Computed values

Formula & Symmetry & Case & Functional & Remark & Result \\
\hline
CaPtSiGe2 & I4mm & +2.4% biaxial strain in the (110) plane & WC & - & average DOS within approximately ±0.2 eV of the Fermi level 0.330 states/eV per atom \\
Ga$_{4}$InRhY & P4/mmm, #123 & - & r2SCAN meta-GGA & - & phonon contribution to the basal-plane electrical resistivity at 300 K 13.12 uOhm cm; phonon resistivity ρ$_{ph}$ parallel to c at T = 300 K 20.38 uOhm cm; λ 0.301; electron mean free path at 300 K 12.15 nm \\
ordered MgSe$_{0.75}$Te$_{0.25}$ & Cm, #8 & - & r2SCAN meta-GGA & - & mean atomic volume 28.0 Å³ per atom \\
Ru$_{2}$WNbTa$_{2}$ & Cmmm, #65 & - & DFT (PBEsol) & - & electron-phonon resistivity at 300 K 30.1 uOhm cm \\
Si5C & Imm2 & - & DFT (PBEsol) & - & mean atomic volume 16.2 Å³ per atom \\
ruthenium sesquisilicide (Ru$_{2}$Si$_{3}$) & I4/mmm, #139 & lattice parameters set to Ru$_{2}$Al$_{3}$ values & HSE06 hybrid DFT & doubtful: a missing or small moment may come from starting with too little spin, or none & average DOS within approximately ±0.2 eV of the Fermi level 0.643 states/eV per atom \\
GaScBaTe$_{4}$ & P-42m, #111 & - & DFT (PBEsol) & - & total (electronic + ionic) dielectric constant 11.8 \\
In$_{4}$PAsSb$_{2}$ & R3m, #160 & 1 GPa & r2SCAN+rVV10+SOC & - & mean atomic volume 30.1 Å³ per atom \\
Co3N & P6322 & - & r2SCAN meta-GGA & doubtful: the result may have an error that comes from the set-up or the analysis & lowest Γ-point phonon frequency excluding acoustic modes (imaginary reported as negative) -673.2 1/cm \\
Fr3AtI2Br3Cl3 & Cm & - & PET-MAD-S 1.6 (machine-learned potential) & - & compression modulus 16 GPa \\
Sr4Sb2O & I4mm & -2% uniaxial strain along [001] & r2SCAN meta-GGA & - & energy difference ΔE with respect to the unstrained lattice 2.083 meV atom⁻¹; uniaxial tensile stress (negative in compression) -1.239 GPa \\
AGGS (AgGaGeS$_{4}$) & I-4, #82 & - & HSE06 hybrid DFT & - & formation enthalpy -0.54 eV per atom \\
K4CdAs2 & R-3m & - & PET-OMAD-S (machine-learned potential) & - & Voigt–Reuss–Hill shear modulus 7.18 GPa; isotropic Young's modulus in the Voigt–Reuss–Hill (VRH) scheme 18.56 GPa; elastic constant C$_{11}$ 26.13 GPa; elastic constant C$_{12}$ 8.45 GPa; elastic constant C$_{13}$ 7.77 GPa; elastic constant C$_{33}$ 34.91 GPa \\
Cu$_{4}$AgLi$_{5}$ & Cmmm, #65 & -1.5% uniaxial strain parallel to [100] & HSE12 & - & calculated bandgap energy 0.00 eV \\
Cd$_{3}$Pt & C2/m, #12 & - & MACE-MPA-0 (machine-learned potential) & - & formation enthalpy -0.16 eV per atom \\
Sc$_{3}$SeS$_{2}$ & Immm, #71 & - & DFT-LDA & - & mean atomic volume 17.4 Å³ per atom \\
ordered Na$_{0.5}$Li$_{1.5}$Te & P-4m2, #115 & - & DFT (PBEsol) & - & total (electronic + ionic) dielectric constant 8.9 \\
Cd2Zn2S3Se & Pmm2 & - & TASK & - & m$_{e}$* 0.21 m₀ \\
Nb$_{2}$Ta$_{2}$Hf & P-1, #2 & - & HSE06 hybrid DFT & - & mean atomic volume 18.8 Å³ per atom \\
AgIrW$_{2}$ & Pmmm, #47 & - & DFT (PBEsol) & without LO-TO splitting & highest phonon wavenumber at q = 0 (without LO–TO splitting) 222 1/cm \\
AlGaZnS$_{2}$O$_{2}$ & C2, #5 & - & SevenNet-0 (machine-learned potential) & - & formation enthalpy -1.41 eV per atom \\
BaMg$_{2}$SbBi & P3m1, #156 & - & r2SCAN meta-GGA & - & lowest Γ-point phonon frequency excluding acoustic modes (imaginary reported as negative) 61.09 1/cm; mean phonon thermal conductivity κ$_{ph}$ at a temperature of 300 K 4.991 W m⁻¹ K⁻¹; κ$_{L}$ perpendicular to c at 300 K 5.406 W m⁻¹ K⁻¹; κ$_{L}$ along the c axis at 300 K 4.162 W m⁻¹ K⁻¹; average κ$_{L}$ at 300 K (isotopically pure) 5.053 W m⁻¹ K⁻¹ \\
ordered Hf$_{0.5}$Zr$_{0.5}$O$_{2}$ & Cmmm, #65 & 3 GPa & r2SCAN meta-GGA & without LO-TO splitting & highest phonon wavenumber at q = 0 (without LO–TO splitting) 812 1/cm \\
V$_{2}$TiCN$_{2}$ & P3m1, #156 & - & PET-OMat-S (machine-learned potential) & - & mean atomic volume 9.2 Å³ per atom \\
GaAcSrO$_{4}$ & I4mm, #107 & - & r2SCAN+D3(BJ) & - & formation enthalpy -3.04 eV per atom \\
ordered In$_{0.25}$Ga$_{0.75}$N & Pmm2, #25 & - & r2SCAN meta-GGA & - & mean atomic volume 12.4 Å³ per atom \\
SnScMg$_{2}$ & P4/mmm, #123 & -1.2% isotropic strain within the (001) plane & HSE06 hybrid DFT & - & average DOS within approximately ±0.2 eV of the Fermi level 0.285 states/eV per atom; average electron speed at the Fermi level 8.235 10⁵ m/s; energy difference ΔE with respect to the unstrained lattice 2.914 meV atom⁻¹; ⟨σ$_{∥}$⟩ (tension positive) -1.925 GPa \\
CuMo$_{2}$Ti$_{3}$ & P4/mmm, #123 & - & DFT (PBEsol) & without LO-TO splitting & highest phonon wavenumber at q = 0 (without LO–TO splitting) 288 1/cm \\
ZrSn2S4Se2 & P3m1 & -3% uniaxial strain along [11-20] & r2SCAN+D3(BJ) & - & lowest Γ-point phonon frequency excluding acoustic modes (imaginary reported as negative) 20.40 1/cm \\
GaZn$_{2}$Cu & Pmm2, #25 & - & DFT (PBEsol) & - & VRH Poisson's ratio 0.387; polycrystalline longitudinal sound velocity 4.097 km/s; transverse wave speed c$_{T}$ in a polycrystalline solid 1.762 km/s; Debye temperature from elastic constants 247.9 K \\
CuRbO$_{2}$ & Cmcm, #63 & - & DFT (PBEsol) & - & lowest Γ-point phonon frequency excluding acoustic modes (imaginary reported as negative) 70.50 1/cm \\
Zn$_{2}$SrCs$_{2}$Se$_{2}$S$_{2}$ & C2/m, #12 & - & PET-OMAD-S+D3(BJ) (machine-learned potential) & - & transverse wave speed c$_{T}$ in a polycrystalline solid 2.005 km/s; Debye temperature from elastic constants 221.3 K \\